Computed values

PBEsol predicts that tetragonal CdLaZnIn2 (I4mm) (remark: without LO-TO splitting) has a highest zone-center phonon of 218 cm⁻¹.
PET-MAD-S 1.6 (machine-learned potential) gives trigonal CV2 (P-3m1) (-1.2% uniaxial strain along [11-20]) a lowest optical phonon at the zone centre (negative if imaginary) of 229.1 cm⁻¹.
PBEsol+SOC predicts that orthorhombic WCrO4 (Immm) (remark: doubtful: the cell's symmetry or starting geometry may have kept it from a lower structure) has a calculated band gap of 0.0 eV.
GFN1-xTB (tight binding) gives rhombohedral SiGe3 (R3m) (remark: without LO-TO splitting) a highest zone-center phonon of 323 cm⁻¹.
r2SCAN predicts that trigonal HfTaNb2C2 (P3m1) (on the lattice of TiTaNb2C2) has a calculated band gap of 0.0 eV.
PBEsol predicts that tetragonal Li2BaSiS4 (I-42m) has a hole mass (harmonic mean over directions) of 0.865 m_e, a shear modulus (Hill average) of 23.19 GPa, a Young's modulus (Hill average) of 59.36 GPa, an elastic constant C11 of 80.40 GPa and an elastic constant C12 of 35.25 GPa.
r2SCAN predicts that monoclinic Sr2Lu2Cu2SeS5 (Cm) has a volume of 21 Å³ per atom.
r2SCAN+rVV10 predicts that MgCd4Te5 (R3m) (+1.5% uniaxial strain along [1-100]) has a volume of 35 Å³ per atom.
HSE06 gives monoclinic InNbO4 (P2/c) a calculated band gap of 4.9 eV.
r2SCAN gives orthorhombic Sc2Rh2Zn (Immm) a formation energy of -0.8 eV per atom.
WC predicts that trigonal Mg2SeTe (P3m1) has a volume of 30 Å³ per atom.
GFN1-xTB (tight binding) gives omega-phase Ti (+2.4% uniaxial strain along [1-100]) a lowest optical phonon at the zone centre (negative if imaginary) of -44.58 cm⁻¹.
HSE06 gives tetragonal SrZrPt2 (P4/mmm) (remark: without LO-TO splitting) a highest zone-center phonon of 191 cm⁻¹.
HISS predicts that tetragonal SnGe4C (I-4m2) (at 3 GPa) (remark: without LO-TO splitting) has a highest zone-center phonon of 570 cm⁻¹.
HSE06 predicts that cubic NbIrCuAl (F-43m) (on the lattice of NbCoCuAl) (remark: doubtful) has a calculated smallest direct gap of 1.499 eV.
HSE06 gives triclinic In2Ga4NP4As (P1) (+0.5% biaxial strain in the (100) plane) a longest distance from As to its first shell of neighbours of 2.642 Å and a strain normal to the (100) plane of -0.379 %.
r2SCAN predicts that V2Co3 (I4/mmm) (at 4 GPa) (remark: without LO-TO splitting) has a highest zone-center phonon of 305 cm⁻¹.
PBEsol+DMFT gives orthorhombic ZrRhAl2 (Cmcm) a largest lasting moment of a d shell in the paramagnet of 0.034 μB, a largest instantaneous moment of a d shell of 1.147 μB and a mass enhancement of the quasiparticles of 1.018.
Measurements on ZnO (P63mc) find an electron mobility of 205 cm²/(V s) (wurtzite, highest observed; often 100-150), an electron mobility of 150 cm²/(V s) (hexagonal, single crystal, 9.3e+16 carriers per cm³, in the basal plane, Hall mobility, hydrothermal, n-type) and an electron mobility of 167 cm²/(V s) (along c). PBEsol on HSE06 bands + SOC predicts that ZnO has an electron mobility at 300 K (mean over directions) of 357.0 cm²/(V s), an electron mobility at 300 K (in the basal plane) of 385.5 cm²/(V s) and an electron mobility at 300 K (along c) of 300.2 cm²/(V s).
PET-OMAD-S+D3(BJ) (machine-learned potential) predicts that rhombohedral ZrS2 (R-3m) (at 0.5 GPa) has a lowest optical phonon at the zone centre (negative if imaginary) of 167.0 cm⁻¹.
PET-MAD-S 1.6 (machine-learned potential) predicts that Sr2CdO3 (P-3m1) has a mean lattice thermal conductivity at 300 K of 4.327 W/(m K), a lattice thermal conductivity across the c axis at 300 K of 4.657 W/(m K), a lattice thermal conductivity along the c axis at 300 K of 3.667 W/(m K) and a mean lattice thermal conductivity at 300 K with a single isotope of each element of 4.351 W/(m K).
HSE06 gives orthorhombic Cs2TlCl3 (Immm) a calculated smallest direct gap of 5.127 eV.
LDA gives orthorhombic LaSbS2F2 (Pmn2_1) (remark: doubtful: it includes the strain energy of another functional's geometry) a formation energy of -2.3 eV per atom.
HSE06 gives tetragonal Hf3ZrCN2 (I4mm) a density of states within about 0.2 eV of the Fermi level of 0.381 states/eV per atom.